## rhombohedral ordered TiGe<sub>0.25</sub>Si<sub>0.75</sub> (R3)
LDA results
average DOS within approximately ±0.2 eV of the Fermi level: 0.713 states/eV per atom

## orthorhombic RuCoPtSi<sub>6</sub> (Imm2), -1% (100) biaxial strain
WC results
average DOS within approximately ±0.2 eV of the Fermi level: 0.348 states/eV per atom

## hexagonal HfMoN<sub>2</sub> (P-6m2), biaxially strained by +1.6% in the (10-10) plane, cell otherwise fixed
GGA-PBE results
average DOS within approximately ±0.2 eV of the Fermi level: 0.275 states/eV per atom
average electron speed at the Fermi level: 2.279 10⁵ m/s

## rhombohedral ordered CdSe<sub>0.5</sub>Te<sub>0.5</sub> (R-3m)
GGA-PBE results
average DOS within approximately ±0.2 eV of the Fermi level: 0.314 states/eV per atom
average electron speed at the Fermi level: 4.453 10⁵ m/s

## rhombohedral CaGeCO (R3m)
GGA-PBEsol results
average DOS within approximately ±0.2 eV of the Fermi level: 1.097 states/eV per atom
average electron speed at the Fermi level: 1.679 10⁵ m/s

## cubic Co<sub>2</sub>RuAl (Fm-3m), lattice parameters set to Co<sub>2</sub>FeAl values
GGA-PBEsol results
average DOS within approximately ±0.2 eV of the Fermi level: 0.874 states/eV per atom
average electron speed at the Fermi level: 2.382 10⁵ m/s
spin polarization around the Fermi energy: -32.88 %
largest local magnetic moment (spin contribution): 1.360 μ_B
Drude ħω_p (rms average over x, y and z): 4.378 eV
direction-averaged ρλ: 8.956 10⁻¹⁶ Ω m²

## ZrTiS4 (I-4m2), -1% biaxial strain in the (110) plane
GGA-PBEsol results
remark: doubtful
average DOS within approximately ±0.2 eV of the Fermi level: 0.107 states/eV per atom

## Ga<sub>2</sub>PbGeI<sub>2</sub>, two-dimensional crystal
GGA-PBEsol results
average DOS within approximately ±0.2 eV of the Fermi level: 0.532 states/eV per atom